PET-OMat-S+D3(BJ) (machine-learned potential) run on Sc3GaAl2N6 (Amm2, #38) (remark: without LO-TO splitting) finished: highest zone-center phonon frequency = 809 cm⁻¹
SevenNet-l3i5 (machine-learned potential) run on TiGe3O6 (P4/mmm, #123) (remark: without LO-TO splitting) finished: highest zone-center phonon frequency = 785 cm⁻¹